Calculated properties

Formula & Symmetry & Case & Theory & Result \\
\hline
Ga$_{2}$S$_{2}$Te & I4$_{1}$md & $\mathrm{Zn_{Ga}}$ defect, 25% Zn & DFT-PBEsol & lattice parameter a 7.015 Å; unit-cell edge length c 10.27 Å; mean dopant–neighbour distance over the 4 closest atoms 2.407 Å; lattice volume change on a per-atom basis -0.796 % \\
SnPtSe4 & P-3m1 & Al substituting for Sn, 1 in 4 & PBE+D3(BJ) & lattice parameter a 3.791 Å; unit-cell edge length c 10.50 Å; mean dopant–neighbour distance over the 6 closest atoms 2.591 Å; lattice volume change on a per-atom basis -3.083 % \\
ordered Nb$_{0.5}$Ta$_{0.5}$Co$_{3}$ & P4/mmm & - & DFT-PBEsol & lattice parameter a 3.592 Å; unit-cell edge length c 7.195 Å; mass density 11.22 g/cm³; mean nearest-neighbour distance 2.539 Å; average bond length from Nb to its 12 closest atoms 2.539 Å \\
Ti2Si3C5 & P3m1 & In substituting for Ti (site 2 of 2), 1 in 6 & DFT-PBE & lattice parameter a 3.186 Å; unit-cell edge length c 13.42 Å; mean dopant–neighbour distance over the 4 closest atoms 2.203 Å; lattice volume change on a per-atom basis 1.648 % \\